r2SCAN's bands fitted to HSE06's (with spin-orbit coupling) predicts that tetragonal Cu2O2SSc2Se [#99] (temperature: 600, bands: hse06, doping: 21) has an Eg used (HSE06+SOC, < 0 for band overlap) of 2.32 eV. r2SCAN's bands fitted to HSE06's (with spin-orbit coupling) gives Cu2O [Fd-3m] (temperature: 600, bands: hse06, doping: 21) an Eg used (HSE06+SOC, < 0 for band overlap) of 2.55 eV.